First-principles data

formula  case  theory  mean separation of the defect's sodium atom from 3 neighbouring oxygen atoms [Å]  mean separation of the defect's fluorine atom from 3 neighbouring zinc atoms [Å]
wurtzite ZnO  fluorine–sodium complex (F_{O}–Na_{Zn}), charge 0, Cs symmetry  RPBE at r2SCAN's lattice  2.154  2.114